Simulation summary

compound & space group & case & theory & result \\
\hline
GaNb$_3$N$_6$ & No. 36 & - & DFT-r2SCAN & crystal density 6.69 g/cm^3; decomposition energy (negative if stable) 131 meV per atom; energy of cohesion 5.95 eV atom⁻¹ \\
CaTiVCoCu & P3m1 & - & DFT-r2SCAN & crystal density 4.49 g/cm^3; decomposition energy (negative if stable) 90 meV per atom; energy of cohesion 4.13 eV atom⁻¹; D(E$_F$) 0.64 per eV per atom \\
Pb$_7$C$_2$ & No. 12 & - & DFT-r2SCAN & crystal density 10.07 g/cm^3; decomposition energy (negative if stable) 30 meV per atom; energy of cohesion 3.85 eV atom⁻¹; D(E$_F$) 0.36 per eV per atom \\
CuBi & No. 14 & - & optB86b-vdW & crystal density 9.90 g/cm^3; decomposition energy (negative if stable) 78 meV per atom; D(E$_F$) 0.24 per eV per atom \\
ordered Rb$_{0.5}$Li$_{0.5}$C & No. 129 & - & DFT-r2SCAN & crystal density 2.62 g/cm^3; decomposition energy (negative if stable) 121 meV per atom; energy of cohesion 4.33 eV atom⁻¹ \\
ordered InTe$_{0.5}$Se$_{2.5}$ & No. 1 & - & r2SCAN+rVV10 & crystal density 5.43 g/cm^3; energy of cohesion 3.06 eV atom⁻¹ \\
CoNbF$_6$ & No. 7 & - & r2SCAN+U & crystal density 3.86 g/cm^3; decomposition energy (negative if stable) 77 meV per atom \\
HgNiSe2 & C2/m & - & r2SCAN+rVV10 & crystal density 8.04 g/cm^3; decomposition energy (negative if stable) 76 meV per atom; energy of cohesion 3.02 eV atom⁻¹ \\
Y$_2$PdO$_4$ & No. 61 & nonmagnetic calculation & DFT-r2SCAN & crystal density 6.30 g/cm^3; energy of cohesion 6.31 eV atom⁻¹ \\
FeRhAl$_2$ & No. 123 & - & DFT-r2SCAN & crystal density 6.90 g/cm^3; decomposition energy (negative if stable) 40 meV per atom; energy of cohesion 4.99 eV atom⁻¹; D(E$_F$) 0.49 per eV per atom \\
BiAl2Se5 & C2/m, monoclinic & - & r2SCAN+rVV10 & crystal density 5.16 g/cm^3; decomposition energy (negative if stable) 128 meV per atom; energy of cohesion 3.57 eV atom⁻¹ \\
MnFe & No. 166 & - & DFT-r2SCAN & crystal density 6.97 g/cm^3; decomposition energy (negative if stable) 141 meV per atom; energy of cohesion 3.81 eV atom⁻¹; D(E$_F$) 0.64 per eV per atom \\